Zr3VNi8Ga4 (space group Pm-3m, No. 221) was studied in DFT (PBEsol), where its formation energy equals -0.53 eV per atom. Within HISS, a (11-20) slab of PtNi2Cu3 (space group P-6m2, No. 187) (3.9 Å thick film) is found to have an average DOS within approximately ±0.2 eV of the Fermi level of 0.252 states/eV per atom, a spin polarization near EF of 8.01 % and a largest local magnetic moment (spin contribution) of 1.020 μB. The neutral W_Mo defect in W2MoGe2Si4 (space group I4mm, No. 107) (36 atoms/cell) was studied in optB88-vdW, where its average DOS within approximately ±0.4 eV of the Fermi level equals 0.177 states/eV per atom. A (10-10) film of Rh2In2Sn (about 8 Å thick (on the ordered crystal's own axes), with Al for the outermost In) was studied in hybrid DFT (HSE06), where its theoretical E_gap equals 0.00 eV. Within BEEF-vdW, a (110) slab of HfCu2In (space group Fm-3m, No. 225) (4.5 Å thick film) (remark: doubtful: it includes the strain energy of another functional's geometry) is found to have a surface energy σ of 1.25 J/m2. The Ga_W defect in zinc tungsten oxide (ZnWO4) (space group P2/c, No. 13) (1 out of 4) was studied in AM05, where its theoretical largest eigenvalue gap in the neighborhood of the Fermi level equals 2.560 eV and its theoretical electronic gap between occupied and empty levels equals 0.000 eV. The Zn_In defect in cubic Sc3In (1 out of 8) was studied in SevenNet-0 (machine-learned potential), where its energy of substitution equals 0.85 eV. Within HSE06+D3, a sheet of HfZrS4 (space group C2/c) (2 layers) is found to have an E_vac − E_VBM of 7.03 eV. Within hybrid DFT (HSE06), Mn substituting for Fe in FePt3 (space group P4/mmm) (1 in 8) is found to have an average DOS within approximately ±0.4 eV of the Fermi level of 0.477 states/eV per atom, a spin polarization near EF of -3.52 %, a total magnetization of the cell of 2.113 μB and a largest local magnetic moment (spin contribution) of 4.448 μB. Within BLYP, Al-site Bi (site 1 of 7) in Al4 Mo1 (space group Cm) (4.17% Bi substitution) is found to have an average DOS within approximately ±0.4 eV of the Fermi level of 0.216 states/eV per atom. Bi substituting for Se (site 2 of 2) in RbSe (space group P31m) (1 in 18) was studied in DFT-LDA, where its total magnetization of the cell equals 1 μB and its largest local magnetic moment (spin contribution) equals 0.216 μB. Within PET-OMat-S (machine-learned potential), V2AlN (space group R-3m, No. 166) is found to have a compression modulus of 154 GPa. The B_Si defect in monoclinic lanthanum monosilicate (1 out of 4) was studied in DFT (r2SCAN) (remark: doubtful: the cell isn't fully relaxed), where its total magnetization of the cell equals 1 μB and its largest local magnetic moment (spin contribution) equals 0.522 μB. The K_Sr defect (7-fold site) in Sr4HgPb2 (space group R-3m, No. 166) (1 out of 16) was studied in r2SCAN+rVV10, where its theoretical largest eigenvalue gap in the neighborhood of the Fermi level equals 0.251 eV and its theoretical electronic gap between occupied and empty levels equals 0.000 eV. Hf8Al (space group I4/mmm, No. 139) was studied in DFT (PBEsol), where its average DOS within approximately ±0.2 eV of the Fermi level equals 0.946 states/eV per atom, its Hill shear modulus equals 54.94 GPa, its modulus of elasticity (Hill average) equals 141.7 GPa, its elastic tensor component C11 equals 190.7 GPa, its elastic tensor component C12 equals 65.03 GPa and its elastic tensor component C13 equals 86.23 GPa. The neutral V_O defect in MgH6Cu3O6Cl2 (space group P-3m1, No. 164) (36 atoms/cell) was studied in hybrid DFT (HSE06) (remark: doubtful), where its theoretical largest eigenvalue gap in the neighborhood of the Fermi level equals 1.843 eV.